compound  case  functional  remark  result
the reaction CH2C(O)CHCHCHC* → CH2C(O)CCHCHC* + H* on Rh(211)  -  optB88-vdW//rev-vdW-DF2  the same calculation in rev-vdW-DF2 missed its lab check  E_TS − E_IS, with the adsorbed reactant as initial state 0.96 eV
B–N bond scission in aqueous B(OH)₂-NHSiH₃, a molecular model of SiBN, by H2O with the aid of H₃PO₄  1 M etchant, 3 more waters treated explicitly, associative channel  PBE0-D3(BJ)/SMD//B3LYP-D4  this method missed its lab check; the change with temperature is unreliable  log10 of the Eyring rate constant per bond (s⁻¹) at 80 °C and 1 M etchant 2.4; log10 of the Eyring rate constant per bond (s⁻¹) at 160 °C and 1 M etchant 2.6
amorphous Al₂O₃ with 7.2 OH/nm²  band of the bend of OH bonded to Al (the lower in wavenumber of 2 such; one mode per cell), 1.1 nm² supercell  rev-vdW-DF2  not checked against measurements; one small patch, and a learned potential made the glass; less sure, as it couples to atoms that were held  I_IR per cell (E ⊥ surface) 16 km/mol
α-cristobalite SiO2(101) with 4.9 single silanols per nm²  Ta atom (in CH3Cl3Ta; bonded to C and 3 Cl, and to 2 O of the surface) of the adsorbed product of the step O-TaCl4* + AlMe3 → O-TaMeCl3* + AlMe2Cl (earlier: TaCl5 binds at O-H and loses Cl as HCl), coverage 0.61 per nm²  r²SCAN on r²SCAN+rVV10 geometries  the product may have lower forms  ground-state partial charge on Ta from Bader analysis 2.59 e; final-state Bader charge of Ta, including the core-hole charge 2.32 e; Bader electrons gained by the adsorbate upon core-hole creation (overestimates the charge transfer) 0.34
gas-phase dissociative attachment (e + NiO(OH) → OH + NiO⁻)  -  CCSD(T)//ωB97X-D3(BJ)  not checked against measurements; a ground state's spin is unsure  thermochemical threshold E_th(0 K) 1.88 eV
reaction Al(CH3)2(Cp)* → Al(CH3)(Cp)* + CH3* on Al/Co-terminated CoAl(110)  -  optB88-vdW//rev-vdW-DF2  the same calculation in rev-vdW-DF2 missed its lab check; no saddle, as the path falls straight to the products; the top lies below the separated reactants or products  barrier along the proposed path, relative to the adsorbed reactant -0.21 eV; E_a,app along the proposed path (gas-phase reactant as reference) -1.77 eV
three-step thermal ALD of Al₃Ta with TaCl₅, Al(CH₃)₃ and H₂ pulses, in that order, on Al-terminated Al₃Ta(110)  doses: 10 Pa for 2 s then 100 Pa for 10 s then 100 Pa for 10 s, with 5 s purges  a mean-field microkinetic model on rev-vdW-DF2 (worse than guessing on published processes)  this model missed its lab check; saturation is unsure, as dense layers rebuild the surface; growth, with solid TaC favoured; the amount may depend on the film's assumed reach; the co-reactant alone keeps depositing its own metal  net Al growth per cycle at 400 °C 13 atoms/nm²; net Ta growth per cycle at 400 °C 5.3 atoms/nm²
non-polar orthorhombic (Pbcn) HfO2 with Ce on 12.5% of the cation sites, with the dopants filling adjacent cation planes in turn, normal to the polar phase's c axis  stress-free, Hf28Ce4O64 cell  r²SCAN+rVV10  -  minimum pseudocubic lattice parameter 5.000 Å; intermediate pseudocubic lattice parameter 5.222 Å; longest pseudocubic axis 5.665 Å